DFT results

Formula  Space group  System  Functional  Remark  Result
wurtzite AlN  P6₃mc, #186  nearest-neighbor C_N–Vac_Al pair, overall spin moment 1 μB when the defect charge is +3, 0 μB when it is +2  DFT-HSE06  it has rearranged away from the named sites; the same atoms are lower as another defect; an unsure charge correction  mass-weighted displacement ΔQ between the charge states (+3/+2) 2.11 amu^½ Å; largest displacement of an atom between the charge states (+3/+2) 0.28 Å
4H-SiC  P6₃mc, #186  nearest-neighbor P_C–Cᵢ pair, at the k site of the C sublattice, magnetization 0 μB (charge state +3) and 1 μB (charge state +2), metastable geometry in charge state +3  DFT-HSE06  it has rearranged away from the named sites; the pair isn't bound at some charges  mass-weighted displacement ΔQ between the charge states (+3/+2) 3.97 amu^½ Å; largest displacement of an atom between the charge states (+3/+2) 0.84 Å
InGaZnO4  P2/m  Mg on Zn's site next to interstitial F, with its cations ordered, net spin 1 μB at charge 0 and 0 μB at charge -1  DFT-r2SCAN  the same atoms are lower as another defect  mass-weighted displacement ΔQ between the charge states (0/-1) 1.31 amu^½ Å; largest displacement of an atom between the charge states (0/-1) 0.13 Å
beta-Si₃N₄  P6₃/m, #176  nearest-neighbor Al_Si–Si_N pair, 3-coordinate N site, mean N–Si bond length 1.73 Å, spin-only moments 1 μB (charge +1) and 0 μB (charge 0)  HISS  one charge is never the lowest (negative U); the pair isn't bound at some charges  mass-weighted displacement ΔQ between the charge states (+1/0) 1.77 amu^½ Å; largest displacement of an atom between the charge states (+1/0) 0.25 Å
hexagonal GaN  -  nearest-neighbor Mg_Ga–Zn_Ga pair, overall spin moment 2 μB when the defect charge is 0, 1 μB when it is -1  DFT-r2SCAN  depends on the cell's size  mass-weighted displacement ΔQ between the charge states (0/-1) 0.35 amu^½ Å; largest displacement of an atom between the charge states (0/-1) 0.02 Å
interstitial Ga near the a-SiO₂/a-InGaZnO₄ interface in structure model 2  -  0.5 Å into the amorphous InGaZnO4 from interface 2, bonded to 5 O at charge +3, bonded to 1 In + 3 O at charge +1  DFT-HSE06  one site in one model; one charge is only metastable; the glass itself may hold the carrier; includes a wider rearrangement of the stack; the defect moves or rebonds away from this site; not converged with the cell's size; its depth differs with its charge; this method missed its lab check; includes rebonding  mass-weighted displacement ΔQ between the charge states (+3/+1) 46.0 amu^½ Å
c-Si  -  nearest-neighbor Zn_Si–Coᵢ pair, overall spin moment 0 μB when the defect charge is +1, 1 μB when it is 0  HISS  may be a broken-symmetry spin state; the spin is unsure  mass-weighted displacement ΔQ between the charge states (+1/0) 1.61 amu^½ Å; largest displacement of an atom between the charge states (+1/0) 0.14 Å
beta-Ga₂O₃  C2/m, #12  nearest-neighbor Ca_Ga–Hᵢ pair, 6-coordinate Ga site, mean Ga–O bond length 2.00 Å, spin-only moments 1 μB (charge +1) and 0 μB (charge 0)  DD-r2SCAN  -  mass-weighted displacement ΔQ between the charge states (+1/0) 2.93 amu^½ Å; largest displacement of an atom between the charge states (+1/0) 0.24 Å
diamond-cubic Ge  -  nearest-neighbor Ga_Ge–S_Ge pair, overall spin moment 1 μB when the defect charge is 0, 0 μB when it is -1  DFT-HSE06  it has rearranged away from the named sites  mass-weighted displacement ΔQ between the charge states (0/-1) 6.60 amu^½ Å; largest displacement of an atom between the charge states (0/-1) 0.81 Å
rock-salt MgO  -  vanadium atom occupying a Mg lattice site, overall spin moment 1 μB when the defect charge is +2, 2 μB when it is +1  HISS  -  mass-weighted displacement ΔQ between the charge states (+2/+1) 1.22 amu^½ Å; largest displacement of an atom between the charge states (+2/+1) 0.15 Å
ferroelectric orthorhombic HfO₂  -  point defect Sr_Hf, overall spin moment 1 μB when the defect charge is -1, 0 μB when it is -2  DFT-r2SCAN  one charge is never the lowest (negative U)  mass-weighted displacement ΔQ between the charge states (-1/-2) 3.10 amu^½ Å; largest displacement of an atom between the charge states (-1/-2) 0.22 Å
an O vacancy near the interface of HfO2/SiO2 on Si(110)  -  0.3 Å into the amorphous SiO2 from interface 2, the first interface of SiO2 with HfO2, at a site bonded to 1 Hf + 1 Si  DFT-HSE06  one site in one model; one charge is only metastable; includes a wider rearrangement of the stack; not converged with the cell's size; this method missed its lab check; includes rebonding  mass-weighted displacement ΔQ between the charge states (+2/+1) 13.5 amu^½ Å